DFT results

Q: What does r2SCAN+rVV10 with HSE06 band edges give for a tetragonal SmSF (001)/cubic CaS (100) stack (remark: 4f levels left out)?
A: The valence band offset (SmSF relative to CaS) is 0.247 eV and the conduction band offset (SmSF relative to CaS) is -1.11 eV.

Q: What does r2SCAN+rVV10 with HSE06 band edges give for a cubic Lu<sub>2</sub>Sn<sub>2</sub>O<sub>7</sub> (110)/tetragonal HfO<sub>2</sub> (100) stack?
A: The valence band offset (Lu<sub>2</sub>Sn<sub>2</sub>O<sub>7</sub> relative to HfO<sub>2</sub>) is -0.0881 eV and the conduction band offset (Lu<sub>2</sub>Sn<sub>2</sub>O<sub>7</sub> relative to HfO<sub>2</sub>) is -1.94 eV.